First-principles data

A complex of antisite nitrogen on the boron sublattice and an interstitial hydrogen atom (N<sub>B</sub>–H<sub>i</sub>) in hexagonal BN (at the measured lattice, charge 0, spin 1/2, about Cs symmetry, nucleus: B with 3 N at 1.42 to 1.46 Å, 2.92 Å from the atom with the most spin, mean of 2 alike) was studied in HSE06 hybrid DFT (remark: in a test radical the isotropic part was over 25% off the all-electron value), where its A(¹¹B) principal value (smallest in magnitude) equals -0.74 MHz, its middle ¹¹B hyperfine tensor eigenvalue (ordered by magnitude) equals -1.26 MHz, its ¹¹B hyperfine tensor eigenvalue of largest magnitude equals 1.29 MHz and its core-polarization correction to the ¹¹B Fermi-contact hyperfine coupling equals -0.61 MHz.